Computed values

NaMnTiS3 [P-1]; DFT-r2SCAN; theoretical band gap 0.25 eV
YbCu2 [P6_3/mmc]; DFT-r2SCAN; shear modulus 34.8 GPa; Young's modulus 91.9 GPa; Poisson ratio 0.32; density 10.2 g/cm³; hydrostatic bulk modulus 84.9 GPa; universal anisotropy index 0.10